Computed values

[HSE] gallium(III) antimonide-I, gallium–silicon defect pair (GaSb–SiSb): net spin magnetic moment m_s at defect charge -1 = 0 μB, net spin magnetic moment m_s at defect charge -2 = 1 μB, net spin magnetic moment m_s at defect charge -3 = 0 μB
[HSE] 3C-gallium(III) phosphide, magnesium–nitrogen defect pair (MgGa–NP): net spin magnetic moment m_s at defect charge -1 = 0 μB
[HSE] hafnium zirconate [Pc, monoclinic], scandium–scandium defect pair (ScHf–ScHf), ordered mixed crystal: net spin magnetic moment m_s at defect charge 0 = 0 μB, net spin magnetic moment m_s at defect charge -2 = 0 μB
[HSE] rutile GeO2 [P42/mnm], Al on Ge's site next to N on O's site (remark: Al_Ge–N_O(+3) has rearranged away from the named sites): net spin magnetic moment m_s at defect charge +3 = 1 μB
[HSE] magnesia [Fm-3m, cubic], nitrogen–scandium defect pair (NO–ScMg): net spin magnetic moment m_s at defect charge +2 = 2 μB, net spin magnetic moment m_s at defect charge +1 = 1 μB, net spin magnetic moment m_s at defect charge 0 = 0 μB
[HSE] θ-aluminium oxide, nitrogen–nitrogen defect pair (NO–NO): net spin magnetic moment m_s at defect charge +3 = 1 μB, net spin magnetic moment m_s at defect charge +2 = 0 μB, net spin magnetic moment m_s at defect charge 0 = 0 μB, net spin magnetic moment m_s at defect charge -2 = 0 μB
[HSE] rhombohedral LaAlO3 [R-3c], La vacancy (remark: another spin is within 0.1 eV): net spin magnetic moment m_s at defect charge 0 = 3 μB
[HSE] carbon [Fd-3m, cubic], nitrogen-vacancy (NV) center (NC–VC): net spin magnetic moment m_s at defect charge +1 = 0 μB, net spin magnetic moment m_s at defect charge 0 = 1 μB, net spin magnetic moment m_s at defect charge -1 = 2 μB, net spin magnetic moment m_s at defect charge -2 = 1 μB
[HSE] antiferrodistortive strontium titanium oxide, titanium-site niobium (NbTi) (remark: sensitive to the host's soft mode; the perfect host can distort, which the reference lacks): net spin magnetic moment m_s at defect charge +1 = 0 μB
[HSE] zinc-blende ZnTe, chlorine–hydrogen defect pair (Cl_Te–H_i): net spin magnetic moment m_s at defect charge +2 = 0 μB, net spin magnetic moment m_s at defect charge 0 = 0 μB
[HSE] wurtzite GaN [P63mc], C on Ga's site next to S on N's site (remark: the host may rearrange around C_Ga–S_N(0)): net spin magnetic moment m_s at defect charge 0 = 0 μB
[HSE] baddeleyite (zirconium oxide), aluminum–yttrium defect pair (AlZr–YZr) (remark: the host may rearrange around Al_Zr–Y_Zr(0)): net spin magnetic moment m_s at defect charge 0 = 0 μB
[HSE] anatase titania [I41/amd, tetragonal], magnesium–niobium defect pair (MgTi–NbTi) (remark: the host may rearrange around Mg_Ti–Nb_Ti(+2)): net spin magnetic moment m_s at defect charge +2 = 1 μB
[HSE] monoclinic HfO2 [P21/c], Sc on Hf's site next to Y on Hf's site (remark: the host may rearrange around Sc_Hf–Y_Hf(+1)): net spin magnetic moment m_s at defect charge +1 = 1 μB
[HSE] Cu2O [Pn-3m], Cl on O's site next to Zn on Cu's site (remark: Cl_O–Zn_Cu(+2) is lower with its parts further apart): net spin magnetic moment m_s at defect charge +2 = 0 μB
[HSE] diamond cubic elemental silicon, germanium-vacancy complex (GeSi–VSi): net spin magnetic moment m_s at defect charge +2 = 0 μB, net spin magnetic moment m_s at defect charge +1 = 1 μB